Computed values

the Si_Ga defect near the interface of Si₃N₄ with the polar faces of Al₀.₂₅Ga₀.₇₅N (1.5 Å into Al₀.₂₅Ga₀.₇₅N from interface 2, N-polarity (0001̄) face of Al₀.₂₅Ga₀.₇₅N touching Si₃N₄, 4 bonds to N) was studied in HISS (remark: one site in one model; shallow levels aren't counted), where its stable charge across the gap of Al0.25Ga0.75N equals 1 e.